First-principles data

- cubic IrW₇ (Pm3̄): LDA E_form 0.01 eV per atom
- orthorhombic Zn₂Mg₂S₃Te (Amm2), uniaxial strain ∥ [010]: -1.2%: PBEsol (remark: doubtful) static dielectric constant ε_0 8.8